Computed values

Compound & Symmetry & System & Method & Result \\
\hline
tungsten telluride & R3m & - & HSE06+D3 & volume 23.2 Å³/atom \\
beryllium diphosphide & I41/amd & - & r2SCAN+rVV10 & formation energy -0.34 eV per atom \\
NaMo3O8 & Amm2 & - & r2SCAN & formation energy -2.10 eV per atom \\
LaBi6Se2 & P-3m1 & - & r2SCAN+rVV10 & theoretical density 8.48 g/cm^3; E_hull (compound itself excluded from the hull) 69 meV atom⁻¹; cohesion energy 3.39 eV per atom; DOS(EF) 0.31 per eV per atom \\
Rb7Pb7O9(BO3) & R3 & - & r2SCAN & shear modulus 11 GPa; E 27 GPa \\
Na2TiSe3 & C2/m & (0 1 0)-oriented surface & r2SCAN+rVV10 & surface energy per unit area 0.49 J/m^2 \\
Ga2Al2GeO8 & C2/m & - & r2SCAN & net spin moment 0.00 μB/atom \\
YSbTe4 & P4mm & - & optB86b-vdW & formation energy -0.64 eV per atom \\
LiGaWMo2O8 & Cm & - & Meep, on r2SCAN with the gap of HSE06 & efficiency of one zone of a flat lens at a wavelength of 633 nm 61 % \\
Al3Ge10P3 & Pmm2 & (1 2 0)-oriented surface & r2SCAN+rVV10 & surface energy per unit area 1.32 J/m^2 \\
CsLiSi2Te3 & R3c & - & HSE06 & calculated minimum direct band gap 2.15 eV; calculated band-gap energy (incl. SOC) 1.99 eV \\
ordered Cs2.5Rb0.5InBiAs & C2 & - & r2SCAN+rVV10 & volume 43.1 Å³/atom \\
RaCu2SnTe4 & P3121 & temperature: 600, bands: hse06, carriers: electrons, doping: 19 & derived from AMSET without the carriers' screening of phonons (r2SCAN's bands fitted to HSE06's, with spin-orbit coupling), and from the phonons' Boltzmann equation (r2SCAN+rVV10) & peak n-type ZT at 600 K with the lattice thermal conductivity scaled from 300 K 1.02 \\
Ca2OBr2 & Pnma & (1 0 2)-oriented surface & r2SCAN & surface energy per unit area 0.24 J/m^2 \\
Ba2GeAs2P2 & I212121 & temperature: 300 & r2SCAN & lattice contribution to the thermal conductivity at 300 K, maximized over direction (Boltzmann equation, r2SCAN functional) 1.63 W/m-K; average LTC at 300 K excluding isotope scattering, from r2SCAN Boltzmann transport calculations 1.29 W/m-K; four-phonon contribution to the total scattering rate of heat-carrying phonons at 300 K (BTE, r2SCAN) 8.4 %; phonon mean free path at 50% cumulative lattice thermal conductivity at 300 K (BTE, r2SCAN) 24.1 nm; κ_lat along the a axis at 300 K from the phonon Boltzmann equation in r2SCAN 1.63 W/m-K; lattice thermal conductivity along the b axis at 300 K (BTE, r2SCAN) 1.18 W/m-K \\
ordered TiSe0.5S0.5 & P-6m2 & - & r2SCAN & shear modulus 97 GPa; E 234 GPa \\